Simulation summary

We ran r2SCAN on tetragonal CuNi<sub>9</sub>RbTe<sub>2</sub>Zn<sub>8</sub> in I-4m2 (remark: the magnetic order is undecided) and found that its maximum local magnetic moment is 0.40 μ_B, its μ_0M_s is 0.04 T, its spin polarization ratio at the Fermi energy (absolute value) is 15 % and its magnetic energy difference ΔE = E<sub>other</sub> − E<sub>FM</sub> (lowest-energy other order) is 0.0 meV per magnetic atom.
When GdHO in F-43m is calculated with r2SCAN, the maximum local magnetic moment is 6.86 μ_B, the μ_0M_s is 0.00 T and the magnetic energy difference ΔE = E<sub>other</sub> − E<sub>FM</sub> (lowest-energy other order) is -6 meV per magnetic atom.
When rhombohedral CoIr<sub>2</sub> in R-3m is calculated with r2SCAN (remark: the magnetic order is undecided), the maximum local magnetic moment is 2.07 μ_B, the μ_0M_s is 0.63 T, the spin polarization ratio at the Fermi energy (absolute value) is 8 % and the magnetic energy difference ΔE = E<sub>other</sub> − E<sub>FM</sub> (lowest-energy other order) is 1 meV per magnetic atom.
We ran r²SCAN+rVV10 on UN in R-3m and found that its maximum local magnetic moment is 1.50 μ_B, its μ_0M_s is 0.00 T, its spin polarization ratio at the Fermi energy (absolute value) is 0.00 % and its magnetic energy difference ΔE = E<sub>other</sub> − E<sub>FM</sub> (lowest-energy other order) is -8 meV per magnetic atom. Experimentally, UN (phase not stated) has an ordered moment of 0.75 μB (for U, 12 K, neutron diffraction).
We ran r²SCAN+rVV10 on Ni7AuGa16S32 in C2/m and found that its maximum local magnetic moment is 1.41 μ_B, its μ_0M_s is 0.00 T and its magnetic energy difference ΔE = E<sub>other</sub> − E<sub>FM</sub> (lowest-energy other order) is -18 meV per magnetic atom.
We ran PBEsol on cubic GaMnNi<sub>2</sub> in Fm-3m and found that its maximum local magnetic moment is 3.19 μ_B, its μ_0M_s is 1.00 T, its spin polarization ratio at the Fermi energy (absolute value) is 28 % and its magnetic energy difference ΔE = E<sub>other</sub> − E<sub>FM</sub> (lowest-energy other order) is 70 meV per magnetic atom. When it is measured, the ordered moment is 2.27 μB (for Mn, 230 K, Mn on Mn site) and the saturation magnetisation is 0.603 T (Heusler, 290 K).
We ran r²SCAN+D4 on orthorhombic MoTe<sub>4</sub>Ti in Pmn2<sub>1</sub> and found that its maximum local magnetic moment is 1.52 μ_B, its μ_0M_s is 0.00 T, its spin polarization ratio at the Fermi energy (absolute value) is 0.00 % and its magnetic energy difference ΔE = E<sub>other</sub> − E<sub>FM</sub> (lowest-energy other order) is -136.1 meV per magnetic atom.
When tetragonal CoKO<sub>2</sub> in P4/nmm is calculated with r²SCAN+U (remark: the magnetic order is undecided), the maximum local magnetic moment is 2.68 μ_B and the μ_0M_s is 0.00 T.
We ran r²SCAN+U on LiMn4(PO4)3 in Pnma and found that its maximum local magnetic moment is 4.20 μ_B, its μ_0M_s is 0.00 T and its magnetic energy difference ΔE = E<sub>other</sub> − E<sub>FM</sub> (lowest-energy other order) is -14 meV per magnetic atom.
When Ni13Pt11 in P-3m1 is calculated with r2SCAN, the maximum local magnetic moment is 1.01 μ_B, the μ_0M_s is 0.52 T, the spin polarization ratio at the Fermi energy (absolute value) is 49 % and the magnetic energy difference ΔE = E<sub>other</sub> − E<sub>FM</sub> (lowest-energy other order) is 37 meV per magnetic atom.
When tetragonal vanadium dioxide in I4/m is calculated with r²SCAN+U, the maximum local magnetic moment is 0.80 μ_B, the μ_0M_s is 0.32 T and the magnetic energy difference ΔE = E<sub>other</sub> − E<sub>FM</sub> (lowest-energy other order) is 8 meV per magnetic atom.
When triclinic EuO<sub>16</sub>WZr<sub>6</sub> in P1 is calculated with r2SCAN (remark: the magnetic order is undecided), the maximum local magnetic moment is 6.30 μ_B, the μ_0M_s is 0.28 T and the magnetic energy difference ΔE = E<sub>other</sub> − E<sub>FM</sub> (lowest-energy other order) is 0.0 meV per magnetic atom.